Simulation summary

[DFT (r2SCAN)] Cd2MgSTe2 (Imm2, #44) (remark: without LO-TO splitting): top zone-centre optical mode = 304 cm^-1
[hybrid DFT (HSE06)] Nb3Ru4Ir (I4/mmm, #139) (remark: without LO-TO splitting): top zone-centre optical mode = 214 cm^-1
[PET-OMat-S (machine-learned potential)] TiPd7 (Fm-3m, #225), under biaxial strain of +3% in the (001) plane, other dimensions fixed (remark: without LO-TO splitting): top zone-centre optical mode = 189 cm^-1
[DFT (PBEsol)] Au2AlGaS4 (I-4, #82) (remark: without LO-TO splitting): top zone-centre optical mode = 420 cm^-1
[PET-OMat-S (machine-learned potential)] In3AlSbAs3 (Pmm2, #25), pressurized to 2 GPa (remark: without LO-TO splitting): top zone-centre optical mode = 331 cm^-1
[CHGNet 0.3.0+D3(BJ) (machine-learned potential)] SiH3I (Pmn2_1, #31), pressurized to 4.5 GPa (remark: without LO-TO splitting): top zone-centre optical mode = 2431 cm^-1
[DFT (PBEsol)] Ti3SnO8 (P-43m, #215), constrained to the Zr3SnO8 lattice (remark: without LO-TO splitting): top zone-centre optical mode = 647 cm^-1
[DFT (r2SCAN)] HfTaZnGa (I-4m2, #119) (remark: without LO-TO splitting): top zone-centre optical mode = 218 cm^-1